First-principles data

At the MS-B86bl level, InGa2AsBi2 in I-4m2 shows a formation energy per atom of -0.02 eV/atom.

According to r²SCAN-L, LaScAuSi2 in I-4m2 (remark: doubtful: it includes the strain energy of another functional's geometry) has a formation energy per atom of -0.74 eV/atom.

According to SevenNet-0 (machine-learned potential), HgCd3SSe3 in Cm has a formation energy per atom of -0.52 eV/atom.

At the PBEsol level, Pb2Si3Ge5 in R3m shows a formation energy per atom of 0.21 eV/atom.